Simulation summary

[HSE06 + spin-orbit coupling] O3-nickel dioxide, p-type carriers: Seebeck coefficient at 900 K and a carrier concentration of 1e+18 cm⁻³ = 842 μV K⁻¹, Seebeck coefficient at 900 K and a carrier concentration of 1e+19 cm⁻³ = 644 μV K⁻¹, Seebeck coefficient at 900 K and a carrier concentration of 1e+20 cm⁻³ = 445 μV K⁻¹, Seebeck coefficient at 900 K and a carrier concentration of 1e+21 cm⁻³ = 248 μV K⁻¹
[r²SCAN] orthorhombic Zr3NiIr2InGa2 (Amm2): Ir quadrupolar coupling constant CQ (absolute value) = 825 MHz, max. NQR freq. (Ir) = 414 MHz
[r2SCAN + spin-orbit coupling] monoclinic BiInS2 (C2/c), p-type carriers (remark: The undoped crystal's own electrons and holes change the coefficient by 10 μV/K or more up to 10²¹ per cm³ at 300 K, up to 10²¹ at 600 K and up to 10²¹ at 900 K, and the second set's often at heavier doping and lower temperature too. Those values, of which some even have their sign reversed, hang on the overlap, and on giving electrons and holes the same relaxation time. r2SCAN can close a real gap. HSE06 gives these bands no gap): Seebeck coefficient at 900 K and a carrier concentration of 1e+21 cm⁻³ = -14 μV K⁻¹
[r2SCAN+rVV10 shifted to the HSE06 gap] Rb2IBr8 (P-1): α_dir(589 nm) = 6.1 per μm
[r2SCAN+U shifted to the HSE06 gap] HoVO3 (P21/c) (remark: 4f levels left out): direct optical absorption onset E_onset at 1 μm⁻¹ = 3.00 eV, theoretical offset of the absorption onset above the band gap = 0.21 eV, direct optical absorption onset E_onset at 10 μm⁻¹ = 3.09 eV, α_dir(589 nm) = 0.00 per μm, theoretical maximum power conversion efficiency of a 0.5 μm thick solar cell from direct absorption = 4.1 %
[HSE06] monoclinic Cu2SiTe3 (Cc), antisite Si on the Cu sublattice, site 4a at 0.01 0.25 0.5 (remark: further charges may be stable): E(1+/1−) - E_VBM = 0.58 eV, E_CBM - E(1+/1−) = 0.29 eV
[r²SCAN] SD-Li2PO2N (remark: signs depend on the cell's orientation): electronic part of the linear electro-optic coefficient r33 = -0.16 pm/V
[r²SCAN] amorphous Ti0.9Sc0.1O1.95 on GaAs (remark: a learned potential made the glass; this method failed its lab check): gate insulator density ρ_ins = 3.324 g/cm³, optical dielectric constant of the insulator = 4.482